compound; space group; method; remark; electronic thermal conductivity κe at room temperature estimated using the Wiedemann-Franz law [W/mK]; K/G; compressional wave velocity [km/s]; transverse speed of sound [km/s]; average elastic wave velocity vm [km/s]; Debye temperature [K]; minimum lattice thermal conductivity [W/mK]
ZrNi2Zn3; #191; DFT-r2SCAN; metallic, and in good metals electrons carry most of the heat; 24; 2.21; 5.45; 2.90; 3.24; 400; 1.1
LaMgAuGe2; #119; DFT-r2SCAN; metallic, and in good metals electrons carry most of the heat; 7.8; 2.61; 3.94; 1.98; 2.22; 239; 0.57
Zr3Al; #194; DFT-r2SCAN; metallic, and in good metals electrons carry most of the heat; 13; 2.09; 5.30; 2.86; 3.20; 344; 0.80
YTaB4; P6/mmm; DFT-r2SCAN; metallic, and in good metals electrons carry most of the heat; 89; 1.03; 7.98; 5.19; 5.69; 778; 2.2
Mo6AlSi; Pm-3; DFT-r2SCAN; metallic, and in good metals electrons carry most of the heat; 42; 1.80; 7.02; 3.96; 4.41; 534; 1.4
Zr4Sb2AsP; P-3m1; DFT-r2SCAN; metallic, and in good metals electrons carry most of the heat; 20; 1.74; 5.51; 3.14; 3.49; 372; 0.84
Nb3B4; #71; DFT-r2SCAN; metallic, and in good metals electrons carry most of the heat; 74; 1.33; 8.83; 5.41; 5.97; 813; 2.3
LaCu4P3; #129; DFT-r2SCAN; metallic, and in good metals electrons carry most of the heat; 24; 1.96; 5.43; 2.99; 3.34; 400; 1.0